Simulation summary

According to HSE06 on r²SCAN geometries, an O atom (bonded to 4 In; 3.53 Å from the defect) at interstitial H (charge -1; as a hydroxyl; nearest metals Ga at 2.5 Å, Ga at 2.5 Å, In at 2.5 Å, In at 2.6 Å and In at 2.7 Å) in amorphous In-Ga oxide (In:Ga = 3:1) (remark: such values missed their lab check; a learned potential made the glass; metals trap two of the electrons, and in HSE06 such forms are almost never as stable as charge +1) has a ¹⁷O quadrupole coupling constant (C_Q) of 3.33 MHz.
At the HSE06 on r²SCAN geometries level, an O atom (bonded to 2 In and 1 Zn at 1.93 to 2.06 Å) in low-density amorphous InGaZnO<sub>4</sub> (4.75 g/cm³) (defect-free, quenched sample 4) (remark: such values missed their lab check; a learned potential made the glass) shows a ¹⁷O quadrupole coupling constant (C_Q) of 5.91 MHz.
According to LAK on r²SCAN geometries, an O atom (bonded to 4 Zn; 2.83 Å from the defect) at an O vacancy holding one H (charge -1; as H on metal; the missing O was bonded to 1 In and 3 Zn; nearest metals Zn at 1.5 Å, Zn at 1.8 Å, In at 2.0 Å, Zn at 2.5 Å and Zn at 3.1 Å) in amorphous In-Zn oxide (In:Zn = 1:3) (remark: such values missed their lab check; a learned potential made the glass; it may ionize in a larger cell; metals trap two of the electrons, and in HSE06 such forms are almost never as stable as charge +1) has a ¹⁷O quadrupole coupling constant (C_Q) of -1.21 MHz.
According to LAK on r²SCAN geometries, an O atom (bonded to 1 Ga and 2 Zn; 3.24 Å from the defect) at an O vacancy (charge +2; the missing O was bonded to 1 In, 2 Ga and 1 Zn; nearest metals Zn at 2.3 Å, In at 2.6 Å, Ga at 2.8 Å, Ga at 2.9 Å and Ga at 3.1 Å) in amorphous mixed oxide of indium, gallium and zinc in the atomic proportions 1:3:6 (remark: such values missed their lab check; a learned potential made the glass) has a ¹⁷O quadrupole coupling constant (C_Q) of 4.31 MHz.
At the r²SCAN with semicore states level, an O atom (bonded to 1 In, 1 Ga and 2 Zn at 1.92 to 2.14 Å) in amorphous mixed oxide of indium, gallium and zinc in the atomic proportions 2:1:1 (defect-free, quenched sample 5) (remark: such values missed their lab check; a learned potential made the glass) shows a ¹⁷O quadrupole coupling constant (C_Q) of -3.36 MHz.
According to r2SCAN, an O atom (neighbours In at 2.15 Å (which has 5 O), In at 2.25 Å (6 O), In at 2.27 Å (6 O), In at 2.52 Å (6 O); 2.76 Å from the defect) at interstitial H (charge -1; as H on metal; nearest metals Zn at 1.7 Å, In at 1.9 Å, In at 3.0 Å, In at 3.3 Å and Ga at 3.4 Å) in amorphous mixed oxide of indium, gallium and zinc in the atomic proportions 3:1:1 (remark: such values missed their lab check; a learned potential made the glass; usually not the lowest form at this charge) has a ¹⁷O quadrupole coupling constant (C_Q) of 3.23 MHz and a η (EFG) of 0.30.
At the HSE06 on r²SCAN geometries level, an O atom (bonded to 4 In; 2.80 Å from the defect) at interstitial H (charge -1; as a hydroxyl; nearest metals Ga at 2.4 Å, In at 2.6 Å, In at 2.7 Å, In at 2.8 Å and In at 3.2 Å) in amorphous In-Ga-Zn oxide (In:Ga:Zn = 4:1:1) (remark: such values missed their lab check; a learned potential made the glass; metals trap two of the electrons, and in HSE06 such forms are almost never as stable as charge +1; includes a lasting rearrangement of the glass) shows a ¹⁷O quadrupole coupling constant (C_Q) of -2.77 MHz.
At the HSE06 on r²SCAN geometries level, an O atom (bonded to 1 Ga and 3 Zn; 3.48 Å from the defect) at interstitial H (charge +1; as a hydroxyl; nearest metals Ga at 2.4 Å, Ga at 2.6 Å, Zn at 2.6 Å, Zn at 2.6 Å and Zn at 2.6 Å) in amorphous Ga-Zn-O with Ga:Zn = 1:1 (remark: such values missed their lab check; a learned potential made the glass; includes a lasting rearrangement of the glass) shows a ¹⁷O quadrupole coupling constant (C_Q) of -2.53 MHz.
According to HSE06 on r²SCAN geometries, an O atom (bonded to 1 Ga and 3 Zn; 2.84 Å from the defect) at an O vacancy holding one H (charge -1; as H on metal; the missing O was bonded to 1 In, 1 Ga and 1 Zn; nearest metals In at 2.0 Å, Zn at 2.1 Å, Ga at 2.6 Å, Ga at 3.2 Å and Zn at 3.5 Å) in amorphous mixed oxide of indium, gallium and zinc in the atomic proportions 1:2:1 (remark: such values missed their lab check; a learned potential made the glass; metals trap two of the electrons, and in HSE06 such forms are almost never as stable as charge +1; includes a lasting rearrangement of the glass) has a ¹⁷O quadrupole coupling constant (C_Q) of -1.23 MHz.
According to HSE06 on r²SCAN geometries, an O atom (bonded to 1 In and 3 Zn; to 2 In and 2 Zn without the defect; 3.14 Å from the defect) at an O vacancy holding one H (charge -1; as H on metal; the missing O was bonded to 2 In and 2 Zn; nearest metals In at 1.6 Å, In at 1.9 Å, In at 2.5 Å, Zn at 2.5 Å and Zn at 2.8 Å) in amorphous mixed oxide of indium, gallium and zinc in the atomic proportions 5:1:6 (remark: such values missed their lab check; a learned potential made the glass; it may ionize in a larger cell; metals trap two of the electrons, and in HSE06 such forms are almost never as stable as charge +1; includes a lasting rearrangement of the glass) has a ¹⁷O quadrupole coupling constant (C_Q) of -1.81 MHz.
According to LAK on r²SCAN geometries, an O atom (bonded to 2 In and 2 Zn at 1.98 to 2.21 Å) (the higher in coupling of 2 such) in amorphous mixed oxide of indium, gallium and zinc in the atomic proportions 3:1:2 (defect-free, quenched sample 2) (remark: such values missed their lab check; a learned potential made the glass; the sign means little, as η is near 1) has a ¹⁷O quadrupole coupling constant (C_Q) of -1.85 MHz.
According to HSE06 on r²SCAN geometries, an O atom (bonded to 1 In, 1 Ga and 2 Zn; 3.09 Å from the defect) at an O vacancy (charge 0; the missing O was bonded to 1 In and 3 Zn; nearest metals Zn at 1.5 Å, Zn at 1.7 Å, In at 1.9 Å, Zn at 2.5 Å and Zn at 3.6 Å) in amorphous mixed oxide of indium, gallium and zinc in the atomic proportions 1:1:4 (remark: such values missed their lab check; a learned potential made the glass) has a ¹⁷O quadrupole coupling constant (C_Q) of 2.78 MHz.
According to r2SCAN, an O atom (bonded to 2 Ga and 2 Zn; 3.36 Å from the defect) at an O vacancy holding two H (charge 0; as two H on metals; the missing O was bonded to 1 Ga and 3 Zn; nearest metals Zn at 1.6 Å, Ga at 1.9 Å, Zn at 1.9 Å, Zn at 3.0 Å and Zn at 3.2 Å) in amorphous Ga-Zn oxide (Ga:Zn = 1:2) (remark: such values missed their lab check; a learned potential made the glass) has a ¹⁷O quadrupole coupling constant (C_Q) of 3.57 MHz and a η (EFG) of 0.37.
According to LAK on r²SCAN geometries, an O atom (bonded to 1 In, 1 Ga and 2 Zn; 2.91 Å from the defect) at an O vacancy (charge 0; the missing O was bonded to 1 In, 1 Ga and 1 Zn; nearest metals Ga at 1.6 Å, Zn at 1.7 Å, In at 2.3 Å, In at 3.0 Å and Zn at 3.1 Å) in amorphous mixed oxide of indium, gallium and zinc in the atomic proportions 4:2:3 (remark: such values missed their lab check; a learned potential made the glass) has a ¹⁷O quadrupole coupling constant (C_Q) of 1.22 MHz.
According to HSE06 on r²SCAN geometries, an O atom (neighbours Ga at 1.92 Å (which has 4 O), Ga at 1.99 Å (5 O), Ga at 2.02 Å (5 O); 2.51 Å from the defect) at interstitial H (charge -1; as H on metal; nearest metals Ga at 1.7 Å, Ga at 1.8 Å, Ga at 2.6 Å, Ga at 3.2 Å and Ga at 3.4 Å) in amorphous Ga2O3 (remark: such values missed their lab check; a learned potential made the glass; usually not the lowest form at this charge) has a ¹⁷O quadrupole coupling constant (C_Q) of -3.37 MHz and a η (EFG) of 0.82.
At the HSE06 on r²SCAN geometries level, an O atom (bonded to 1 In, 2 Ga and 1 Zn at 1.89 to 2.29 Å) in amorphous mixed oxide of indium, gallium and zinc in the atomic proportions 1:1:2 (defect-free, quenched sample 1) (remark: such values missed their lab check; a learned potential made the glass) shows a ¹⁷O quadrupole coupling constant (C_Q) of -4.50 MHz.
According to LAK on r²SCAN geometries, an O atom (bonded to 2 In and 1 Ga; 3.63 Å from the defect) at an O vacancy holding one H (charge +1; as H on metal; the missing O was bonded to 2 In and 1 Ga; nearest metals Ga at 1.7 Å, In at 2.1 Å, In at 2.8 Å, Ga at 3.1 Å and Ga at 3.2 Å) in amorphous In-Ga-O with In:Ga = 1:1 (remark: such values missed their lab check; a learned potential made the glass) has a ¹⁷O quadrupole coupling constant (C_Q) of 5.42 MHz.
According to r2SCAN, an O atom (bonded to 3 In; 2.82 Å from the defect) at interstitial H (charge -1; as a hydroxyl; nearest metals Ga at 2.4 Å, In at 2.7 Å, In at 2.8 Å, In at 2.8 Å and In at 3.2 Å) in amorphous In-Ga-O with In:Ga = 2:1 (remark: such values missed their lab check; a learned potential made the glass; it may ionize in a larger cell; metals trap two of the electrons, and in HSE06 such forms are almost never as stable as charge +1) has a ¹⁷O quadrupole coupling constant (C_Q) of 3.34 MHz and a η (EFG) of 0.31.
At the r2SCAN level, an O atom (bonded to 4 In; 3.04 Å from the defect) at an O vacancy (charge 0; the missing O was bonded to 3 In; nearest metals In at 1.7 Å, In at 2.1 Å, In at 2.3 Å, In at 3.3 Å and In at 4.0 Å) in amorphous In2O3 (remark: such values missed their lab check; a learned potential made the glass; the structure isn't a minimum in HSE06; it may ionize in a larger cell) shows a ¹⁷O quadrupole coupling constant (C_Q) of -1.56 MHz and a η (EFG) of 0.85.
At the r2SCAN level, an O atom (of a hydroxyl; neighbours Ga at 1.91 Å (which has 5 O), Zn at 2.38 Å (5 O), In at 2.44 Å (4 O); H at 0.988 Å; 0.99 Å from the defect) at interstitial H (charge -1; as a hydroxyl; nearest metals Ga at 2.4 Å, Ga at 2.5 Å, Zn at 2.6 Å, Zn at 2.7 Å and In at 2.8 Å) in amorphous In-Ga-Zn oxide (In:Ga:Zn = 1:3:2) (remark: such values missed their lab check; a learned potential made the glass; metals trap two of the electrons, and in HSE06 such forms are almost never as stable as charge +1; the sign means little, as η is near 1) shows a ¹⁷O quadrupole coupling constant (C_Q) of -4.52 MHz and a η (EFG) of 0.99.